Computed values

Task: estimate the HSEsol result for tetragonal Zr₄Mo (I4/m).
Answer: computed band gap Eg 0.00 eV

Q: What does HSE06 give for MgSc2CSn (P4/mmm)?
A: The computed band gap Eg is 0.00 eV.

Task: estimate the HSE12 result for tetragonal InGa₂AlAs₄ (P4̄2m).
Answer: computed band gap Eg 1.55 eV

Task: estimate the HSE06 result for orthorhombic PbGe₃O₈ (Cmmm).
Answer: computed band gap Eg 2.15 eV